Relaxed structures from a DFT study of vanadium (V, which isn't a vacancy) on Ge's site in Ge4SeS3 (P-1)

They can include metastable forms and reference structures, such as a clean host or a free molecule. Learned potentials proposed many of the starting structures, and made any amorphous part.

A periodic cell (Ge71S54Se18V, charge -1, atomic moments summing to 1.9 μB), relaxed in r2SCAN+rVV10:
144
Lattice="6.8548 8.5378 -10.6638 6.9353 8.5062 10.6651 10.3842 -8.4173 -10.6642" pbc="T T T"
Ge 14.574 1.161 -17.364
Ge 13.075 4.744 -14.645
Ge 18.837 4.726 -14.613
Ge 14.454 -0.894 -14.447
Ge 16.511 1.672 -14.427
Se 13.207 2.225 -14.412
S 15.441 5.108 -14.334
S 21.212 5.14 -14.341
S 16.681 -0.584 -13.646
S 10.301 2.246 -12.252
S 12.582 5.063 -12.277
S 18.35 5.101 -12.259
S 11.468 -3.402 -12.229
S 13.666 -0.53 -12.196
S 16.002 2.358 -12.171
Ge 10.196 4.665 -11.979
Ge 15.939 4.76 -11.957
Ge 11.314 -0.969 -11.943
Ge 13.622 1.901 -11.913
Ge 12.529 7.481 -11.927
Ge 18.302 7.512 -11.915
Ge 15.285 -1.399 -9.621
Ge 17.216 0.932 -9.576
Ge 10.488 -7.333 -9.383
Ge 12.801 -4.45 -9.392
Ge 9.339 -1.689 -9.396
Ge 11.623 1.145 -9.357
Ge 8.134 3.973 -9.392
Ge 13.892 4.018 -9.407
Ge 19.621 4.026 -9.443
Ge 10.456 6.786 -9.341
Ge 16.25 6.79 -9.336
Ge 22.004 6.844 -9.34
S 12.694 -2.07 -9.139
S 14.885 0.886 -9.089
S 11.516 3.572 -9.08
S 17.286 3.596 -9.147
S 19.618 6.46 -9.055
S 10.345 9.203 -9.065
S 16.14 9.22 -9.071
S 21.903 9.267 -9.076
S 10.411 -4.919 -9.047
S 9.242 0.736 -9.043
S 8.066 6.392 -9.047
S 13.846 6.434 -9.046
S 7.562 -4.965 -6.989
S 6.384 0.688 -7
S 12.129 0.721 -7.003
S 5.206 6.343 -6.979
S 10.973 6.381 -6.985
S 16.767 6.385 -6.984
Se 9.799 -2.071 -6.913
Se 8.61 3.587 -6.906
Se 14.382 3.637 -6.923
Se 7.437 9.235 -6.886
Se 13.208 9.278 -6.917
Se 18.989 9.286 -6.909
Ge 12.334 -1.71 -6.8
Ge 16.929 3.958 -6.802
Ge 9.932 -4.6 -6.683
Ge 6.546 -1.721 -6.713
Ge 8.75 1.056 -6.68
Ge 14.479 1.116 -6.68
Ge 5.339 3.932 -6.699
Ge 11.123 3.975 -6.714
Ge 7.581 6.7 -6.683
Ge 13.343 6.751 -6.682
Ge 19.133 6.759 -6.688
Ge 9.955 9.641 -6.699
Ge 15.726 9.651 -6.714
Ge 8.448 -1.029 -3.955
Ge 14.203 -0.994 -3.955
Ge 10.817 1.882 -3.963
Ge 16.598 1.936 -3.97
Ge 15.427 7.569 -3.977
Ge 17.636 10.343 -3.956
Ge 14.245 13.225 -3.976
Ge 5.042 1.868 -3.945
Ge 13.048 4.667 -3.937
Ge 18.853 4.716 -3.922
Ge 11.856 10.325 -3.915
Se 16.729 -0.604 -3.787
Ge 7.236 4.693 -3.794
Ge 9.585 7.571 -3.812
Se 5.188 -0.668 -3.75
Se 10.966 -0.644 -3.735
S 13.187 2.257 -3.66
S 18.964 2.295 -3.661
Se 9.768 5.035 -3.695
Se 15.564 5.041 -3.735
S 17.785 7.941 -3.654
Se 14.379 10.7 -3.746
S 16.616 13.584 -3.672
S 7.4 2.249 -3.648
Se 4.047 4.985 -3.644
S 11.988 7.923 -3.637
Se 8.618 10.624 -3.637
S 2.264 -0.654 -1.589
S 8.044 -0.628 -1.588
S 13.824 -0.581 -1.587
S 4.541 2.123 -1.579
S 10.324 2.196 -1.601
S 16.102 2.234 -1.606
S 12.651 5.074 -1.574
S 14.929 7.896 -1.62
S 11.517 10.749 -1.552
S 13.755 13.552 -1.614
S 6.914 4.902 -1.419
S 9.288 7.843 -1.432
Ge 2.159 1.768 -1.301
Ge 7.928 1.797 -1.305
Ge 13.717 1.837 -1.303
Ge 12.543 7.503 -1.296
Ge 14.863 10.31 -1.262
Ge 11.365 13.156 -1.312
Ge 13.681 15.967 -1.289
Ge 4.558 4.549 -1.151
Ge 10.284 4.615 -1.247
Ge 16.04 4.657 -1.248
Ge 9.146 10.227 -1.142
V 7.08 7.201 -0.596
Ge 8.243 3.806 1.244
Ge 10.604 6.774 1.185
Ge 5.868 1.075 1.253
Ge 11.657 1.122 1.269
Ge 13.994 3.954 1.323
Ge 12.838 9.628 1.306
S 8.208 6.271 1.456
S 5.838 3.493 1.576
S 11.604 3.546 1.613
S 13.895 6.374 1.594
S 10.461 9.196 1.574
S 12.701 12.045 1.598
S 7.522 9.097 3.406
Se 5.234 6.417 3.498
S 2.965 3.508 3.636
S 8.735 3.516 3.63
Se 10.965 6.401 3.699
Se 9.76 12.041 3.717
Ge 7.701 6.755 3.837
Ge 5.325 3.894 3.91
Ge 9.872 9.511 3.893
Ge 11.101 3.882 3.966
Ge 9.612 7.453 6.709

A periodic cell (Ge71S54Se18V, charge +1, atomic moments summing to 1.8 μB), relaxed in r2SCAN+rVV10:
144
Lattice="6.8548 8.5378 -10.6638 6.9353 8.5062 10.6651 10.3842 -8.4173 -10.6642" pbc="T T T"
Se 17.802 0.809 -17.529
Ge 14.554 1.178 -17.355
Ge 13.058 4.76 -14.626
Ge 18.828 4.754 -14.58
Ge 14.419 -0.892 -14.413
Ge 16.512 1.701 -14.404
Se 13.201 2.237 -14.396
S 15.436 5.109 -14.325
S 21.205 5.143 -14.311
S 16.672 -0.574 -13.594
S 12.578 5.077 -12.252
S 11.465 -3.393 -12.221
S 13.646 -0.529 -12.162
S 10.289 2.246 -12.242
S 18.336 5.104 -12.224
S 15.993 2.363 -12.149
Ge 10.187 4.671 -11.963
Ge 15.924 4.773 -11.955
Ge 11.281 -0.962 -11.948
Ge 13.602 1.908 -11.899
Ge 12.516 7.491 -11.907
Ge 18.293 7.516 -11.898
Ge 15.066 -1.515 -9.481
Ge 10.482 -7.336 -9.368
Ge 12.829 -4.536 -9.354
Ge 9.297 -1.667 -9.413
Ge 17.267 1.159 -9.432
Ge 8.129 3.984 -9.386
Ge 13.872 4.035 -9.409
Ge 19.703 4.023 -9.417
Ge 16.211 6.833 -9.359
Ge 11.598 1.164 -9.348
Ge 10.443 6.793 -9.33
Ge 22.006 6.861 -9.327
S 12.765 -2.074 -9.13
S 17.302 3.53 -9.126
S 11.503 3.584 -9.059
S 19.616 6.439 -9.061
S 16.121 9.248 -9.062
S 21.892 9.283 -9.063
S 10.44 -4.913 -9.044
S 9.222 0.746 -9.05
S 14.924 0.842 -9.024
S 8.058 6.396 -9.035
S 13.823 6.446 -9.049
S 10.324 9.212 -9.04
S 7.562 -4.947 -6.987
S 6.364 0.71 -6.985
S 12.122 0.731 -6.982
S 5.205 6.36 -6.958
S 10.97 6.384 -6.974
S 16.77 6.366 -7.013
Se 9.822 -2.08 -6.936
Se 8.602 3.585 -6.9
Se 14.371 3.645 -6.917
Se 20.149 3.64 -6.917
Se 13.192 9.286 -6.913
Se 18.972 9.283 -6.911
Ge 9.938 -4.608 -6.675
Ge 6.497 -1.694 -6.704
Ge 12.326 -1.67 -6.723
Ge 8.737 1.059 -6.675
Ge 5.339 3.959 -6.671
Ge 11.108 3.983 -6.688
Ge 16.892 3.965 -6.721
Ge 7.579 6.698 -6.671
Ge 13.34 6.757 -6.675
Ge 19.136 6.751 -6.689
Ge 9.931 9.619 -6.672
Ge 15.7 9.683 -6.698
Ge 14.471 1.13 -6.626
Ge 8.454 -1.028 -3.961
Ge 10.819 1.885 -3.955
Ge 15.418 7.574 -3.97
Ge 14.228 13.237 -3.954
Ge 14.207 -0.988 -3.933
Ge 5.031 1.886 -3.934
Ge 16.582 1.941 -3.941
Ge 13.053 4.658 -3.947
Ge 18.837 4.709 -3.909
Ge 11.842 10.321 -3.913
Ge 17.632 10.349 -3.946
Se 16.725 -0.595 -3.76
Ge 7.249 4.687 -3.782
Ge 9.574 7.56 -3.79
Se 5.183 -0.646 -3.734
Se 10.965 -0.643 -3.728
S 13.191 2.253 -3.653
Se 9.757 5.037 -3.686
Se 15.564 5.045 -3.729
S 17.784 7.943 -3.657
Se 14.359 10.708 -3.732
S 16.605 13.587 -3.658
S 7.396 2.268 -3.637
S 18.955 2.295 -3.644
Se 4.036 4.997 -3.641
S 11.959 7.918 -3.635
Se 8.606 10.638 -3.632
S 2.261 -0.647 -1.58
S 8.039 -0.619 -1.595
S 13.818 -0.586 -1.571
S 4.535 2.147 -1.556
S 10.328 2.203 -1.583
S 16.099 2.241 -1.575
S 12.647 5.066 -1.577
S 14.917 7.897 -1.604
S 13.744 13.555 -1.587
S 11.49 10.741 -1.54
S 6.899 4.933 -1.402
S 9.248 7.845 -1.404
Ge 2.143 1.768 -1.289
Ge 7.94 1.793 -1.287
Ge 13.715 1.836 -1.29
Ge 12.543 7.491 -1.287
Ge 11.36 13.163 -1.289
Ge 13.674 15.971 -1.262
Ge 4.505 4.541 -1.161
Ge 10.287 4.608 -1.216
Ge 16.032 4.659 -1.235
Ge 9.14 10.268 -1.151
Ge 14.85 10.312 -1.245
V 7.047 7.212 -0.696
Ge 10.545 6.84 1.191
Ge 5.844 1.089 1.261
Ge 11.65 1.139 1.271
Ge 8.183 3.865 1.257
Ge 13.985 3.965 1.324
Ge 12.827 9.652 1.318
S 8.107 6.36 1.446
S 5.8 3.512 1.6
S 11.594 3.559 1.603
S 13.865 6.393 1.6
S 10.437 9.238 1.595
S 12.689 12.067 1.627
S 7.529 9.162 3.525
S 8.704 3.55 3.633
Se 5.191 6.395 3.611
S 2.954 3.49 3.68
Se 10.922 6.418 3.703
Ge 7.667 6.792 3.858
Ge 9.904 9.533 3.944
Ge 5.324 3.857 3.959
Ge 11.076 3.895 3.958
Ge 9.61 7.454 6.722

A periodic cell (Ge71S54Se18V, atomic moments summing to 2.5 μB), relaxed in r2SCAN+rVV10:
144
Lattice="6.8548 8.5378 -10.6638 6.9353 8.5062 10.6651 10.3842 -8.4173 -10.6642" pbc="T T T"
Se 17.802 0.814 -17.54
Ge 14.555 1.173 -17.347
Ge 18.826 4.744 -14.585
Ge 13.062 4.756 -14.631
Ge 14.415 -0.881 -14.45
Ge 16.497 1.693 -14.442
Se 13.2 2.233 -14.401
S 15.436 5.113 -14.33
S 21.206 5.143 -14.321
S 16.653 -0.566 -13.68
S 12.574 5.064 -12.255
S 11.463 -3.394 -12.229
S 13.65 -0.534 -12.181
S 10.299 2.244 -12.249
S 15.999 2.354 -12.173
S 18.331 5.103 -12.232
Ge 11.288 -0.96 -11.957
Ge 10.185 4.665 -11.97
Ge 15.918 4.757 -11.961
Ge 13.614 1.895 -11.908
Ge 12.515 7.48 -11.917
Ge 18.287 7.513 -11.905
Ge 15.075 -1.502 -9.492
Ge 10.483 -7.336 -9.38
Ge 12.838 -4.528 -9.372
Ge 9.298 -1.665 -9.423
Ge 17.262 1.148 -9.443
Ge 11.599 1.171 -9.351
Ge 8.123 3.986 -9.39
Ge 13.866 4.033 -9.413
Ge 19.7 4.014 -9.43
Ge 16.213 6.824 -9.365
Ge 10.443 6.799 -9.336
Ge 22.009 6.855 -9.332
S 10.444 -4.913 -9.057
S 12.772 -2.067 -9.139
S 9.223 0.752 -9.055
S 17.299 3.522 -9.133
S 11.496 3.589 -9.059
S 8.059 6.398 -9.053
S 13.821 6.442 -9.054
S 19.618 6.434 -9.067
S 10.323 9.217 -9.05
S 16.123 9.236 -9.061
S 21.892 9.278 -9.06
S 14.915 0.851 -9.022
S 7.57 -4.953 -6.986
S 6.36 0.705 -6.991
S 12.116 0.732 -6.984
S 5.2 6.354 -6.964
S 10.96 6.391 -6.976
S 16.765 6.353 -7.018
Se 9.83 -2.074 -6.945
Se 8.591 3.592 -6.901
Se 14.366 3.647 -6.919
Se 20.14 3.63 -6.928
Se 13.189 9.286 -6.92
Se 18.973 9.274 -6.915
Ge 9.949 -4.606 -6.687
Ge 6.498 -1.699 -6.701
Ge 12.33 -1.669 -6.73
Ge 8.731 1.063 -6.68
Ge 5.332 3.951 -6.674
Ge 11.096 3.991 -6.683
Ge 16.889 3.955 -6.728
Ge 7.579 6.697 -6.68
Ge 19.133 6.742 -6.696
Ge 13.332 6.759 -6.68
Ge 9.93 9.627 -6.676
Ge 15.699 9.676 -6.701
Ge 14.465 1.132 -6.629
Ge 8.448 -1.026 -3.961
Ge 15.404 7.58 -3.962
Ge 17.632 10.345 -3.959
Ge 14.232 13.23 -3.959
Ge 14.207 -0.991 -3.943
Ge 5.035 1.874 -3.939
Ge 10.802 1.892 -3.943
Ge 16.581 1.942 -3.944
Ge 13.04 4.669 -3.939
Ge 18.845 4.713 -3.917
Ge 11.853 10.317 -3.927
Se 16.722 -0.596 -3.762
Ge 7.236 4.684 -3.806
Ge 9.572 7.569 -3.807
Se 5.182 -0.662 -3.742
Se 10.959 -0.64 -3.732
S 13.178 2.261 -3.653
S 18.954 2.296 -3.652
Se 4.036 4.992 -3.654
Se 9.756 5.035 -3.684
Se 15.553 5.05 -3.729
S 17.771 7.942 -3.663
Se 14.371 10.704 -3.737
S 16.608 13.585 -3.666
S 7.396 2.247 -3.637
S 11.978 7.921 -3.636
Se 8.606 10.636 -3.645
S 2.264 -0.653 -1.591
S 8.034 -0.625 -1.595
S 13.815 -0.587 -1.58
S 4.532 2.139 -1.567
S 10.315 2.204 -1.576
S 16.091 2.239 -1.58
S 12.642 5.07 -1.573
S 14.916 7.899 -1.594
S 11.498 10.737 -1.556
S 13.743 13.55 -1.593
S 6.89 4.926 -1.429
S 9.249 7.857 -1.424
Ge 2.147 1.765 -1.299
Ge 7.921 1.797 -1.293
Ge 13.705 1.833 -1.295
Ge 12.528 7.498 -1.292
Ge 11.357 13.15 -1.301
Ge 13.678 15.963 -1.267
Ge 4.531 4.548 -1.18
Ge 10.269 4.619 -1.23
Ge 16.03 4.66 -1.24
Ge 9.138 10.243 -1.169
Ge 14.858 10.313 -1.249
V 7.013 7.239 -0.623
Ge 8.189 3.861 1.234
Ge 10.539 6.83 1.166
Ge 5.845 1.093 1.25
Ge 11.653 1.132 1.265
Ge 13.991 3.961 1.323
Ge 12.823 9.649 1.308
S 8.121 6.339 1.464
S 5.802 3.511 1.589
S 11.602 3.551 1.604
S 13.871 6.389 1.603
S 10.437 9.233 1.585
S 12.682 12.064 1.616
S 7.528 9.152 3.519
S 8.711 3.537 3.623
Se 5.195 6.394 3.603
S 2.956 3.498 3.667
Se 10.929 6.41 3.692
Ge 5.325 3.86 3.946
Ge 7.673 6.781 3.856
Ge 9.9 9.522 3.932
Ge 11.081 3.888 3.957
Ge 9.613 7.449 6.707

A periodic cell (Ge31S24Se8V, charge +1, atomic moments summing to 1.8 μB), relaxed in r2SCAN+rVV10 with forces of up to 0.11 eV/Å left:
64
Lattice="2.3529 -11.3034 -0.0003 -11.5463 -0.0593 -0.0006 -3.515 2.8268 -10.6645" pbc="T T T"
Ge -1.106 -7.38 -9.464
Ge -6.824 -7.428 -9.376
Ge -8.056 -1.802 -9.434
Ge -2.233 -1.828 -9.434
Ge -11.448 0.981 -9.377
Ge -5.722 1.013 -9.373
Ge -4.574 -4.706 -9.327
Ge -10.304 -4.645 -9.34
S -9.179 -7.879 -9.094
S -3.436 -7.887 -9.065
S -12.719 -5.047 -9.052
S -4.628 -2.292 -9.13
S -10.428 -2.225 -9.089
S -13.858 0.563 -9.128
S -8.101 0.629 -9.09
S -6.957 -5.021 -8.992
S -5.148 0.574 -7.064
Se -0.547 -7.824 -7.005
S -4.017 -5.059 -7.005
S -9.825 -5.04 -6.984
S -10.957 0.596 -7.005
Se -6.345 -7.83 -6.912
Se -7.543 -2.147 -6.938
Se -1.779 -2.143 -6.905
Ge -2.755 0.945 -6.778
Ge -3.838 -7.461 -6.704
Ge -9.611 -7.449 -6.714
Ge -1.651 -4.659 -6.701
Ge -10.807 -1.806 -6.719
Ge -5.023 -1.826 -6.74
Ge -8.581 0.943 -6.722
Ge -7.462 -4.659 -6.623
Ge -4.17 -9.569 -4.151
Ge -1.85 -6.749 -4.09
Ge -11.105 -3.852 -3.993
Ge -8.92 -1.138 -3.988
S -1.773 -9.179 -3.93
Ge -7.671 -6.822 -3.895
Ge -5.282 -3.86 -3.895
Ge -9.963 -9.507 -3.847
Se -10.929 -6.376 -3.808
Ge -3.139 -1.052 -3.817
Se -6.415 -0.765 -3.801
Se -5.152 -6.399 -3.704
S -8.731 -3.531 -3.676
Se -12.206 -0.723 -3.634
S -7.566 -9.21 -3.506
S -2.925 -3.461 -3.487
S -4.348 -9.239 -1.707
V -1.62 -9.214 -1.64
S 0.837 -9.034 -1.569
S -2.194 -6.629 -1.647
S -8.118 -6.349 -1.567
S -5.824 -3.474 -1.571
S 0.026 -3.508 -1.574
S -9.249 -0.749 -1.577
S -3.692 -0.315 -1.545
Ge -4.589 -6.858 -1.262
Ge 1.028 -6.66 -1.279
Ge -8.207 -3.92 -1.302
Ge -5.988 -1.031 -1.275
Ge -6.876 -9.683 -1.195
Ge -2.277 -4.015 -1.167
Ge -11.629 -1.143 -1.151

A periodic cell (Ge31S24Se8V, charge +1, atomic moments summing to 1.8 μB), relaxed in r2SCAN+rVV10 with forces of up to 0.12 eV/Å left:
64
Lattice="2.3529 -11.3034 -0.0003 -11.5463 -0.0593 -0.0006 -3.515 2.8268 -10.6645" pbc="T T T"
Ge -1.106 -7.296 -9.527
Ge -2.233 -1.776 -9.459
Ge -6.755 -7.439 -9.376
Ge -10.3 -4.61 -9.364
Ge -8.026 -1.803 -9.443
Ge -11.414 0.987 -9.392
Ge -5.688 1.046 -9.407
Ge -4.51 -4.641 -9.326
S -13.837 0.602 -9.154
S -9.125 -7.87 -9.127
S -3.42 -7.833 -9.116
S -12.718 -4.992 -9.08
S -10.408 -2.204 -9.103
S -4.619 -2.221 -9.129
S -8.07 0.633 -9.11
S -6.9 -5.024 -9.024
Se -0.521 -7.775 -7.092
S -5.138 0.626 -7.083
S -9.786 -5.033 -7.018
S -3.99 -5.022 -6.991
S -10.916 0.615 -7.016
Se -6.301 -7.83 -6.913
Se -7.527 -2.148 -6.949
Se -1.759 -2.094 -6.94
Ge -5.008 -1.778 -6.752
Ge -2.747 0.994 -6.81
Ge -9.589 -7.43 -6.748
Ge -3.788 -7.43 -6.735
Ge -7.415 -4.665 -6.663
Ge -1.622 -4.611 -6.704
Ge -10.787 -1.784 -6.732
Ge -8.54 0.943 -6.746
Ge -1.893 -6.656 -4.141
Ge -4.114 -9.578 -4.035
S -1.724 -9.114 -4.007
Ge -11.086 -3.838 -4.021
Ge -8.913 -1.116 -4.002
Ge -7.693 -6.855 -3.875
Ge -5.282 -3.931 -3.933
Ge -3.125 -1.114 -3.917
Ge -9.978 -9.514 -3.803
Se -10.945 -6.366 -3.843
Se -6.391 -0.779 -3.813
Se -5.171 -6.462 -3.684
S -8.717 -3.511 -3.698
Se -12.191 -0.723 -3.663
S -2.914 -3.523 -3.575
S -7.602 -9.22 -3.402
V -1.663 -9.331 -1.742
S -2.182 -6.523 -1.684
S -4.167 -9.253 -1.628
S -8.153 -6.336 -1.57
S -5.811 -3.534 -1.605
S 0.021 -3.518 -1.608
S -9.262 -0.776 -1.568
S -3.658 -0.44 -1.623
S 0.748 -9.029 -1.537
Ge 0.975 -6.615 -1.309
Ge -8.207 -3.911 -1.324
Ge -5.932 -1.104 -1.296
Ge -4.535 -6.861 -1.245
Ge -2.308 -4.003 -1.248
Ge -0.104 -1.114 -1.183
Ge -6.924 -9.767 -1.073

A periodic cell (Ge31S24Se8V, charge +1, net moment 2 μB), relaxed in HSE06:
64
Lattice="2.3529 -11.3034 -0.0003 -11.5463 -0.0593 -0.0006 -3.515 2.8268 -10.6645" pbc="T T T"
Ge -12.57 -7.424 -9.52
Ge -6.859 -7.277 -9.508
Ge -4.684 -4.622 -9.459
Ge -13.754 -1.858 -9.455
Ge -8.06 -1.776 -9.455
Ge -5.727 0.989 -9.482
Ge -10.295 -4.618 -9.382
Ge -11.415 0.981 -9.416
S -3.454 -7.827 -9.272
S -9.144 -7.861 -9.177
S -4.613 -2.267 -9.163
S -12.671 -5.034 -9.08
S -7.022 -4.926 -9.062
S -10.419 -2.207 -9.087
S -13.809 0.57 -9.141
S -8.105 0.642 -9.114
S -4.038 -5.012 -7.193
Se -6.362 -7.775 -7.093
S -10.93 0.62 -7.055
S -5.144 0.634 -7.133
Se -0.561 -7.81 -7.016
S -9.802 -5.042 -7.03
Se -7.546 -2.111 -6.959
Se -1.763 -2.134 -6.953
Ge -9.601 -7.442 -6.778
Ge -3.882 -7.371 -6.838
Ge -5.029 -1.758 -6.773
Ge -8.565 0.991 -6.762
Ge -2.77 0.971 -6.808
Ge -1.665 -4.656 -6.745
Ge -7.452 -4.631 -6.662
Ge -10.796 -1.782 -6.725
Ge -7.741 -6.752 -3.96
Ge -11.111 -3.906 -3.958
Ge -5.346 -3.821 -3.973
Ge -8.852 -1.097 -3.954
Ge -9.98 -9.544 -3.854
Ge -3.085 -1.052 -3.858
Ge -3.95 -9.502 -3.788
Ge -1.875 -6.922 -3.776
Se -5.22 -6.355 -3.811
S -7.603 -9.144 -3.662
Se -10.947 -6.447 -3.696
S -8.735 -3.509 -3.677
S -2.968 -3.47 -3.679
Se -12.113 -0.769 -3.737
Se -6.319 -0.72 -3.701
S -1.712 -9.191 -2.94
S -4.731 -9.109 -1.567
S -8.074 -6.321 -1.596
S -5.818 -3.527 -1.606
S -0.037 -3.503 -1.608
S -9.251 -0.682 -1.603
S 1.24 -9.159 -1.457
S -2.386 -6.235 -1.543
S -3.433 -0.772 -1.449
Ge -7.079 -9.559 -1.316
Ge -4.776 -6.674 -1.321
Ge -8.209 -3.906 -1.335
Ge -2.453 -3.835 -1.338
Ge -11.601 -1.157 -1.265
Ge -10.419 -6.791 -1.216
Ge -5.834 -1.136 -1.222
V -0.939 -9.814 -0.773

A periodic cell (Ge31S24Se8V, net moment 3 μB), relaxed in HSE06:
64
Lattice="2.3529 -11.3034 -0.0003 -11.5463 -0.0593 -0.0006 -3.515 2.8268 -10.6645" pbc="T T T"
Ge -12.571 -7.436 -9.534
Ge -6.852 -7.275 -9.502
Ge -4.678 -4.628 -9.451
Ge -13.754 -1.863 -9.461
Ge -8.059 -1.777 -9.451
Ge -5.714 0.977 -9.487
Ge -10.296 -4.62 -9.38
Ge -11.412 0.985 -9.42
S -9.135 -7.859 -9.163
S -3.42 -7.861 -9.22
S -4.612 -2.271 -9.162
S -12.671 -5.038 -9.084
S -10.421 -2.207 -9.083
S -13.806 0.569 -9.135
S -8.096 0.638 -9.107
S -7.023 -4.923 -9.036
S -4.021 -5.029 -7.177
Se -6.345 -7.778 -7.08
S -10.926 0.622 -7.056
S -5.127 0.614 -7.127
Se -0.546 -7.817 -7.018
S -9.806 -5.042 -7.023
Se -7.543 -2.108 -6.953
Se -1.766 -2.139 -6.954
Ge -9.594 -7.446 -6.765
Ge -3.855 -7.398 -6.821
Ge -5.016 -1.775 -6.767
Ge -8.559 0.994 -6.753
Ge -2.755 0.964 -6.794
Ge -1.652 -4.667 -6.743
Ge -10.8 -1.778 -6.72
Ge -7.459 -4.626 -6.647
Ge -7.731 -6.75 -3.957
Ge -5.337 -3.832 -3.969
Ge -11.129 -3.905 -3.946
Ge -8.859 -1.08 -3.943
Ge -3.125 -1.045 -3.854
Ge -10 -9.509 -3.843
Ge -3.947 -9.481 -3.836
Ge -1.897 -6.931 -3.817
Se -5.211 -6.363 -3.811
S -7.6 -9.136 -3.666
Se -10.953 -6.436 -3.7
S -8.751 -3.495 -3.672
S -2.97 -3.476 -3.671
Se -12.143 -0.744 -3.736
Se -6.335 -0.717 -3.707
S -1.723 -9.179 -3.068
S -4.715 -9.112 -1.591
S -8.07 -6.313 -1.6
S -2.38 -6.256 -1.562
S -5.825 -3.534 -1.61
S -0.056 -3.486 -1.604
S -9.272 -0.663 -1.601
S 1.258 -9.137 -1.47
S -3.453 -0.795 -1.482
Ge -7.072 -9.533 -1.327
Ge -4.756 -6.69 -1.322
Ge -8.206 -3.906 -1.339
Ge -2.471 -3.85 -1.335
Ge -11.629 -1.134 -1.283
Ge -10.421 -6.82 -1.227
Ge -5.804 -1.127 -1.238
V -0.988 -9.771 -0.673

A periodic cell (Ge31S24Se8V, charge -1, net moment 2 μB), relaxed in HSE06:
64
Lattice="2.3529 -11.3034 -0.0003 -11.5463 -0.0593 -0.0006 -3.515 2.8268 -10.6645" pbc="T T T"
Ge -6.678 -7.179 -9.585
Ge -12.486 -7.495 -9.455
Ge -4.712 -4.815 -9.537
Ge -2.315 -1.766 -9.455
Ge -10.27 -4.641 -9.368
Ge -8.039 -1.79 -9.435
Ge -5.643 0.907 -9.426
Ge -11.474 1.082 -9.42
S -3.35 -7.922 -9.213
S -4.665 -2.182 -9.155
S -9.236 -7.838 -9.134
S -12.649 -5.071 -9.095
S -7.053 -4.887 -9.096
S -10.411 -2.219 -9.099
S -13.861 0.607 -9.111
S -8.064 0.627 -9.122
S -4.042 -5.084 -7.255
Se -6.322 -7.759 -7.155
S -10.933 0.627 -7.075
S -5.156 0.629 -7.058
S -9.801 -5.051 -7.016
Se -1.781 -2.142 -6.965
Se -0.586 -7.798 -6.937
Se -7.549 -2.114 -6.943
Ge -9.597 -7.477 -6.787
Ge -3.827 -7.438 -6.839
Ge -1.684 -4.68 -6.785
Ge -10.806 -1.776 -6.755
Ge -5.002 -1.789 -6.811
Ge -8.567 1.014 -6.795
Ge -2.781 0.976 -6.765
Ge -7.449 -4.642 -6.69
Ge -7.735 -6.734 -3.954
Ge -5.35 -3.823 -3.965
Ge -11.129 -3.903 -3.944
Ge -8.856 -1.077 -3.941
Ge -3.134 -1.039 -3.855
Ge -9.998 -9.493 -3.841
Ge -3.931 -9.475 -3.818
Ge -1.893 -6.936 -3.8
Se -5.212 -6.355 -3.824
S -7.598 -9.121 -3.671
Se -10.951 -6.43 -3.686
S -8.754 -3.491 -3.663
S -2.983 -3.471 -3.671
Se -12.147 -0.735 -3.737
Se -6.335 -0.71 -3.693
S -1.709 -9.181 -3.035
S -4.711 -9.1 -1.581
S -8.057 -6.311 -1.592
S -2.39 -6.248 -1.556
S -5.825 -3.537 -1.605
S -0.067 -3.472 -1.602
S -9.279 -0.653 -1.6
S 1.281 -9.139 -1.471
S -3.444 -0.805 -1.485
Ge -7.072 -9.52 -1.316
Ge -4.768 -6.675 -1.324
Ge -8.204 -3.907 -1.316
Ge -2.483 -3.84 -1.323
Ge -11.64 -1.118 -1.28
Ge -10.417 -6.827 -1.198
Ge -5.795 -1.125 -1.211
V -0.937 -9.803 -0.639

A periodic cell (Ge31S24Se8V, charge +3), relaxed in HSE06 with forces of up to 0.11 eV/Å left:
64
Lattice="2.3529 -11.3034 -0.0003 -11.5463 -0.0593 -0.0006 -3.515 2.8268 -10.6645" pbc="T T T"
Ge -1.12 -7.28 -9.466
Ge -8.074 -1.792 -9.4
Ge -2.226 -1.817 -9.401
Ge -11.379 1.014 -9.364
Ge -5.72 1.035 -9.395
Ge -6.776 -7.434 -9.339
Ge -4.522 -4.665 -9.303
Ge -10.303 -4.577 -9.317
S -13.792 0.568 -9.165
S -9.155 -7.852 -9.094
S -3.409 -7.847 -9.13
S -10.447 -2.176 -9.053
S -4.62 -2.239 -9.121
S -8.073 0.644 -9.088
S -12.719 -5.002 -9.024
S -6.905 -5.026 -9.001
Se -0.523 -7.805 -7.093
S -5.121 0.604 -7.129
S -9.799 -5.016 -7.005
S -4.005 -5.035 -6.977
S -10.916 0.622 -7.002
Se -6.312 -7.81 -6.879
Se -7.547 -2.124 -6.934
Se -1.779 -2.109 -6.865
Ge -2.742 0.962 -6.856
Ge -5.029 -1.788 -6.771
Ge -9.591 -7.412 -6.742
Ge -3.802 -7.437 -6.745
Ge -1.669 -4.634 -6.668
Ge -10.79 -1.774 -6.693
Ge -8.546 0.971 -6.731
Ge -7.433 -4.647 -6.648
S -1.729 -9.154 -4.097
Ge -1.837 -6.611 -4.126
Ge -4.175 -9.597 -3.996
Ge -11.098 -3.796 -3.993
Ge -3.029 -1.181 -3.984
Ge -8.968 -1.103 -3.994
Se -10.924 -6.336 -3.858
Ge -5.26 -3.941 -3.887
Ge -9.98 -9.532 -3.828
Ge -7.666 -6.85 -3.839
Se -6.434 -0.784 -3.835
S -8.746 -3.477 -3.67
Se -5.123 -6.481 -3.592
S -2.887 -3.53 -3.493
Se -12.188 -0.727 -3.529
S -7.661 -9.213 -3.309
V -1.675 -9.256 -1.976
S -2.074 -6.686 -1.697
S -3.778 -0.121 -1.717
S -3.97 -9.323 -1.6
S 0.568 -8.934 -1.61
S -8.178 -6.301 -1.554
S -5.834 -3.457 -1.584
S 0.059 -3.559 -1.549
S -9.243 -0.756 -1.532
Ge 0.965 -6.524 -1.329
Ge -8.223 -3.885 -1.307
Ge -6.042 -1.054 -1.345
Ge -4.431 -6.913 -1.178
Ge -2.224 -4.038 -1.146
Ge -7.039 -9.784 -0.963
Ge -11.564 -1.24 -1.019
